Crystal & Case & Theory & Remark & Result \\
\hline
amorphous Si3N4 with 4.3 NH2 and 4.3 NH per 100 Å² of surface & reaction N-[C3H7Cl2Si]* + HfCp(NMe2)3 → N-Hf(C5H5)(NMe2)2* + [C3H7Cl2Si]NMe2 (HfCp(NMe2)3 = (cyclopentadienyl)tris(dimethylamido)hafnium) at a full inhibitor layer of trichloro(propyl)silane (bound by Si(nPr)Cl3 + H* → SiC3H7Cl2* + HCl; 2.6 per nm²), in-plane cell area 1.16 nm², pressure of the gas 10 Pa & transition-state theory on rev-vdW-DF2//r2SCAN+rVV10 & not checked against measurements; from a constrained structure, not a true saddle; its edge-sharing tetrahedra may be unusually reactive; one patch of a glass that a learned potential made; the final products' energy is unknown; the slab has a lower form; with estimated vibrations & log10 of the net rate per site in s⁻¹ at 150 °C, ignoring competing reactions -82.3; log10 of the net rate per site in s⁻¹ at 250 °C, ignoring competing reactions -67.4; log10 of the net rate per site in s⁻¹ at 350 °C, ignoring competing reactions -57.3 \\
hydroxylated m-ZrO2(-111) with 4.5 × 10¹⁴ bridging OH/cm² & reaction O-H* + Mo(NtBu)2(NMe2)2 → O-Mo(NtBu)2(NMe2)* + HNMe2 (Mo(NtBu)2(NMe2)2 = bis(tert-butylimido)bis(dimethylamido)molybdenum), in-plane cell area 1.33 nm², pressure of the gas 10 Pa & transition-state theory on ωB97M-V//r2SCAN+rVV10 & r2SCAN+rVV10 missed its lab check on sticking probabilities; a lower path may exist; includes a rearrangement of the surface & log10 of the net rate per site in s⁻¹ at 150 °C, ignoring competing reactions 2.6; log10 of the net rate per site in s⁻¹ at 250 °C, ignoring competing reactions 4.0; log10 of the net rate per site in s⁻¹ at 350 °C, ignoring competing reactions 4.0; log10 of the net rate per site in s⁻¹ at 450 °C, ignoring competing reactions 3.0 \\